Calculated properties

r2SCAN gives TiNiRhPt (space group Pmmm) an average QTAIM atomic volume of Ti of 8.8 Å3, an average QTAIM atomic volume of Ni of 11.3 Å3, an average QTAIM atomic volume of Rh of 15.8 Å3 and an average QTAIM atomic volume of Pt of 18.2 Å3.

r2SCAN gives YPdAl (space group P2_1/m) an average QTAIM atomic volume of Y of 15.9 Å3, an average QTAIM atomic volume of Pd of 30.5 Å3 and an average QTAIM atomic volume of Al of 13.3 Å3.

r2SCAN predicts that RaBe2N2 (space group I4/mcm) has an average QTAIM atomic volume of Ra of 28.0 Å3, an average QTAIM atomic volume of Be of 1.8 Å3 and an average QTAIM atomic volume of N of 19.9 Å3.

r2SCAN predicts that AmCm3Zr4O14 (space group R-3m) has an average QTAIM atomic volume of Am of 17.6 Å3, a ⟨V_Bader⟩(Cm) of 17.1 Å3, an average QTAIM atomic volume of Zr of 10.1 Å3 and an average QTAIM atomic volume of O of 13.9 Å3.

r2SCAN predicts that Mg2Ir3Zn (space group P63/mmc) has an average QTAIM atomic volume of Mg of 5.9 Å3, an average QTAIM atomic volume of Ir of 24.0 Å3 and an average QTAIM atomic volume of Zn of 12.1 Å3.

r²SCAN+U predicts that LiVP2O7 (space group P2_1) has an average QTAIM atomic volume of Li of 3.5 Å3, an average QTAIM atomic volume of V of 8.0 Å3, an average QTAIM atomic volume of P of 2.8 Å3 and an average QTAIM atomic volume of O of 15.9 Å3.

r2SCAN gives Sc3Mg2Zr3 (space group Immm) an average QTAIM atomic volume of Sc of 15.4 Å3, an average QTAIM atomic volume of Mg of 17.0 Å3 and an average QTAIM atomic volume of Zr of 36.0 Å3.

r2SCAN predicts that Ti3VIn2N2 (space group P3m1) has an average QTAIM atomic volume of Ti of 10.3 Å3, an average QTAIM atomic volume of V of 10.7 Å3, an average QTAIM atomic volume of In of 23.9 Å3 and an average QTAIM atomic volume of N of 11.5 Å3.

r2SCAN gives Pd6CuSb (space group C2/m) an average QTAIM atomic volume of Pd of 15.5 Å3, an average QTAIM atomic volume of Cu of 11.7 Å3 and an average QTAIM atomic volume of Sb of 16.5 Å3.

r2SCAN predicts that SrCuAl2 (space group R3m) has an average QTAIM atomic volume of Sr of 22.1 Å3, an average QTAIM atomic volume of Cu of 27.7 Å3 and an average QTAIM atomic volume of Al of 21.0 Å3.

r²SCAN+rVV10 predicts that C6H17Cl2N3O5Pt (space group P-1) has an average QTAIM atomic volume of N of 11.9 Å3, an average QTAIM atomic volume of H of 5.0 Å3, an average QTAIM atomic volume of Pt of 13.3 Å3, an average QTAIM atomic volume of C of 7.7 Å3, an average QTAIM atomic volume of O of 15.6 Å3 and an average QTAIM atomic volume of Cl of 30.8 Å3.

r2SCAN predicts that La4Pt3Ag (space group Pmm2) has an average QTAIM atomic volume of La of 22.8 Å3, an average QTAIM atomic volume of Pt of 30.0 Å3 and an average QTAIM atomic volume of Ag of 27.6 Å3.

r2SCAN gives La2(SeO4)3 (space group R-3c) an average QTAIM atomic volume of La of 19.7 Å3, an average QTAIM atomic volume of Se of 8.4 Å3 and an average QTAIM atomic volume of O of 19.2 Å3.

r²SCAN+rVV10 gives Ba3SnS4 (space group Pm-3m) an average QTAIM atomic volume of Ba of 26.6 Å3, an average QTAIM atomic volume of Sn of 28.1 Å3 and an average QTAIM atomic volume of S of 34.5 Å3.

r²SCAN+rVV10 gives Cs2Pd2ThTe4 (space group C2/m) an average QTAIM atomic volume of Cs of 38.5 Å3, an average QTAIM atomic volume of Pd of 22.1 Å3, an average QTAIM atomic volume of Th of 23.4 Å3 and an average QTAIM atomic volume of Te of 40.3 Å3.

r2SCAN predicts that MgPdP (space group P21/m) has an average QTAIM atomic volume of Mg of 5.7 Å3, an average QTAIM atomic volume of Pd of 19.1 Å3 and an average QTAIM atomic volume of P of 22.1 Å3.